Simulation summary

At the LDA level, LaScO3 (perovskite) (film orientation: (111), biaxial strain: -2%, SG: P21/c, axes: pseudocubic a ≤ b ≤ c, T: 0 K, single domain, constant strain) (remark: not checked against measurements) shows a permittivity between fields of ±1 MV/cm (normal to the film) of 28.0, a polarization induced by 1 MV/cm (normal to the film) of 2.39 μC/cm² and an energy density stored at 1 MV/cm (normal to the film) of 1.19 J/cm³. At the r²SCAN level, the 13 O atoms (those within 4 Å of the defect) at an O vacancy holding one H (charge -1; as H on metal; the missing O was bonded to 3 In and 1 Ga; nearest metals Ga at 2.0 Å, Ga at 2.2 Å, In at 2.3 Å, In at 2.3 Å and In at 2.9 Å) in non-crystalline InGaZnO4 (remark: not checked against measurements; a learned potential made the glass; metals trap two of the electrons, and in HSE06 such forms are almost never as stable as charge +1; includes a lasting rearrangement of the glass; without the cell's charged background, about 0.2 eV higher per unit of positive charge) shows a mean initial-state O 1s binding-energy shift (relative to the same atoms without the defect) of -0.05 eV. According to optB88-vdW//rev-vdW-DF2, VO3 in C2/m (remark: not checked against measurements; has imaginary modes; open d shells are described poorly without a U) has a formation energy of -2.15 eV per atom. At the HSE06 on r²SCAN geometries level, a Ga atom (neighbours O at 1.85, 1.88 and 1.89 Å; nearest metal Zn at 2.91 Å; 1.8 Å from the defect) with the most spin in its sphere at an O vacancy (charge +1; the missing O was bonded to 2 Ga and 2 Zn; nearest metals Ga at 1.8 Å, Zn at 2.0 Å, Zn at 2.2 Å, Ga at 2.3 Å and Ga at 3.2 Å) in amorphous Ga-Zn oxide (Ga:Zn = 5:1) (remark: not checked against measurements; a learned potential made the glass; this method's Ga and In couplings were 30 to 70% too small in two measured radicals; the isotropic part lacks core polarization; this form is never the stable one in HSE06) shows an isotropic ⁶⁹Ga hyperfine coupling of 2603 MHz, a principal ⁶⁹Ga hyperfine value (smallest in size) of 2537 MHz, a principal ⁶⁹Ga hyperfine value (middle in size) of 2541 MHz and a principal ⁶⁹Ga hyperfine value (largest in size) of 2732 MHz. According to transition-state theory on r²SCAN-D4//PBE0-D3(BJ), the gas-phase reaction TeH(NHtBu) → Te + tBuNH2 (remark: not checked against measurements; the products need a change of spin) has a log10 of the high-pressure rate constant in s⁻¹ (200 °C) of -1.4, a log10 of the high-pressure rate constant in s⁻¹ (300 °C) of 1.2 and a log10 of the high-pressure rate constant in s⁻¹ (400 °C) of 3.0. At the r²SCAN with semicore states level, an O atom (bonded to 1 In and 2 Ga at 1.83 to 2.14 Å) in amorphous indium gallium zinc oxide with an atomic ratio of In:Ga:Zn = 2:1:2 (pristine structure from quench run 3) (remark: such values missed their lab check; a learned potential made the glass; the sign means little, as η is near 1) shows a quadrupole coupling C_Q of ¹⁷O of 4.83 MHz. According to PBE0-D3(BJ)/SMD//B3LYP-D4, the process Si(OH)(NH2)(SiH3)2 + H2O2 → Si(OH)(NH2)(SiH3)(OSiH3) + H2O in the aqueous phase (non-ionized species at 1 mol·L⁻¹ in pure water, solvent not modeled explicitly) (remark: checked against only a few measurements) has a Gibbs energy of reaction at 25 °C of -513.1 kJ/mol. According to RPBE on rescaled r²SCAN geometries, a free-standing 0.17 nm thick (010) film of NiSi in Pnma (1 atomic layer, 300 K, current along [100]) (remark: not checked against measurements; as cut, the layer is separate chains rather than a bonded sheet; partly reconstructed from the ideal cut) has a ballistic conductance per width (Fermi level shifted by -0.2 eV) of 2.95 G₀/nm, a ballistic conductance per width (Fermi level shifted by -0.1 eV) of 2.30 G₀/nm, a ballistic conductance per width (Fermi level shifted by +0.1 eV) of 1.16 G₀/nm and a ballistic conductance per width (Fermi level shifted by +0.2 eV) of 1.44 G₀/nm. At the ωB97M-V//ωB97X-D3(BJ) level, the gas-phase dissociative ionization e⁻ + Hf(MeCp)2(OMe) → Hf(MeCp)2⁺ + OCH3 + 2 e⁻ (remark: not checked against measurements) shows a thermochemical threshold energy at 0 K of 10.18 eV. At the HSE06 on r²SCAN geometries level, an O atom (bonded to 2 In and 1 Ga; 3.99 Å from the defect) at interstitial H (charge +1; as a hydroxyl; nearest metals In at 2.6 Å, In at 2.6 Å, In at 2.7 Å, In at 3.2 Å and In at 3.5 Å) in amorphous In-Ga-Zn oxide (In:Ga:Zn = 4:1:1) (remark: such values missed their lab check; a learned potential made the glass; the structure isn't a minimum in HSE06) shows a quadrupole coupling C_Q of ¹⁷O of 5.21 MHz. At the CCSD(T)//ωB97X-D3(BJ) level, the gas-phase dissociative ionization e⁻ + Si(OH)2(OEt) → Si(OH)(OEt) + OH⁺ + 2 e⁻ (remark: not checked against measurements) shows a thermochemical threshold energy at 0 K of 16.30 eV. According to PBEsol on HSE06 geometries, an O vacancy (charge +2; 2.7 Å into the amorphous Al2O3 from the interface at the Ga face (0001) of GaN; nearest its centre are O at 1.4 Å, Al at 1.7 Å and O at 1.8 Å) in a stack of Al2O3 layer on the (0001) surface of GaN (remark: atoms' shifts narrowly missed their lab check; one small model of the interface; the glass has partly ordered; includes a wider rearrangement of the stack; atoms move off their sites) has an initial-state O 1s binding-energy shift caused by the defect (one atom 3.3 Å from the defect's centre, the lower in value of 2 sorts there) of 0.28 eV, an initial-state O 1s binding-energy shift caused by the defect (one atom 3.3 Å from the defect's centre, the higher in value of 2 sorts there) of 0.71 eV, an initial-state O 1s binding-energy shift caused by the defect (one atom 3.4 Å from the defect's centre) of 0.47 eV, an initial-state Al 2p binding-energy shift caused by the defect (one atom 3.5 Å from the defect's centre) of 0.52 eV and an initial-state O 1s binding-energy shift caused by the defect (one atom 3.6 Å from the defect's centre) of 1.14 eV. At the r²SCAN+rVV10 level, acetic acid adsorbed on bare Ir(111) (coverage 0.98 per nm², intact) (remark: this method missed its lab check) shows an adsorption energy (negative if bound) of -1.00 eV. At the transition-state theory on ωB97M-V//r²SCAN+rVV10 level, the etch step (*Si)GeHCl2 → *SiCl + GeHCl(g) (GeHCl leaving) on Si(111) with one H bonded to every outermost Si atom (1.15 nm² slab cell) (remark: r2SCAN+rVV10 missed its lab check on barriers; the products lie above the transition state) shows a log10 of the rate constant of crossing the barrier in s⁻¹ (25 °C) of -10.3, a log10 of the rate constant of crossing the barrier in s⁻¹ (250 °C) of -0.3 and a log10 of the rate constant of crossing the barrier in s⁻¹ (600 °C) of 5.0. At the r²SCAN+rVV10 level, a full inhibitor layer of pinacolborane (bound by HBpin + H* → BC6H12O2* + H2) on amorphous HfO2 with 6.7 OH per nm² (1.19 nm² cell, 3.3 molecules per nm²) (remark: one patch of a glass that a learned potential made; sensitive to the site; the full layer is bonded otherwise than a lone molecule) shows a highest occupied level of the slab (relative to vacuum) of -5.00 eV and a lowest unoccupied level of the slab (relative to vacuum) of -0.72 eV. At the harmonic transition-state theory on optB88-vdW//rev-vdW-DF2 level, the reaction PH3* → PH2* + H* on Si-terminated IrSi(011) (axes b < a < c) (remark: the same calculation in rev-vdW-DF2 missed its lab check on barriers; the saddle has no imaginary mode on a rigid slab) shows a log10 of the forward rate constant in s⁻¹ (200 °C) of 9.4, a log10 of the forward rate constant in s⁻¹ (300 °C) of 10.0, a log10 of the forward rate constant in s⁻¹ (400 °C) of 10.3, a log10 of the backward rate constant in s⁻¹ (300 °C, per site at unit coverages) of 5.4 and a log10 of the reaction probability per collision from the gas (300 °C) of 0.0.